Cd4SnS3Te2 (Cm), neutral Va_Cd (site 4 of 4), 30-atom cell, from the pure elements; r2SCAN+SOC (remark: doubtful: it includes the strain energy of another functional's geometry); defect formation enthalpy ΔHf: 0.66 eV
niobyl arsenate (100) surface (P4/n), 13.2 Å film; HSE12+SOC; calculated electronic band gap: 4.65 eV
Pd2Ag7 (P-62m), neutral Va_Pd, 27-atom cell; mBEEF; near-Fermi-level density of states (DOS, window half-width ≈ 0.4 eV): 0.285 states/eV per atom
Mg2RhCoSb2 (C2/c); DFT (r2SCAN); near-Fermi-level density of states (DOS, window half-width ≈ 0.4 eV): 0.454 states/eV per atom; spin polarization near the Fermi level: 2.61 %; maximum site-projected spin moment: 1.259 μ_B
Cu2ZnAlSe4 (I-42m); HSEsol; near-Fermi-level density of states (DOS, window half-width ≈ 0.4 eV): 0.391 states/eV per atom
L10 CoPt (P4/mmm), Mn_Pt, 1 in 16; r2SCAN+rVV10; energy of substitution: 0.00 eV
TiRh (Cmcm); HISS; near-Fermi-level density of states (DOS, window half-width ≈ 0.2 eV): 0.232 states/eV per atom
VNb2TaC4 (P4/mmm), Hf substituting for Nb, 1 in 8; hybrid DFT (HSE06) (remark: doubtful: the cells may differ in a second way, such as a distortion that only some of them made, so their differences needn't come from the stated change); near-Fermi-level density of states (DOS, window half-width ≈ 0.4 eV): 0.334 states/eV per atom
Y5Sn3 (101) surface (I4/mcm), 10.8 Å film; hybrid DFT (HSE06) (remark: doubtful: it includes the strain energy of another functional's geometry); surface formation energy: 0.97 J/m2
NbRh2Al3 (P4/mmm); rev-vdW-DF2; near-Fermi-level density of states (DOS, window half-width ≈ 0.2 eV): 0.386 states/eV per atom
Ni2H (P-3m1); DFT (PBEsol); near-Fermi-level density of states (DOS, window half-width ≈ 0.2 eV): 1.429 states/eV per atom; avg. Fermi velocity vF: 1.752 10⁵ m/s; spin polarization near the Fermi level: -37.82 %; maximum site-projected spin moment: 0.149 μ_B
β-Y2Si2O7 (C2/m), Au substituting for Si, 1 in 6; DFT (PBEsol); calculated widest band gap in the vicinity of the Fermi level: 2.401 eV; calculated highest occupied to lowest unoccupied eigenvalue gap: 0.402 eV
In4AlPSb4 (100) surface (Imm2), 4.4 Å film; hybrid DFT (HSE06); calculated electronic band gap: 1.81 eV
Sr3Cd2P4 (010) surface (C2/m), 8.6 Å film; HSEsol; ionization energy: 3.41 eV
PdAl3 (Pnma), (100) surface, 16.8 Å film; BEEF-vdW; work function: 4.32 eV
VMo4 (C2/m); HISS; calculated electronic band gap: 0.00 eV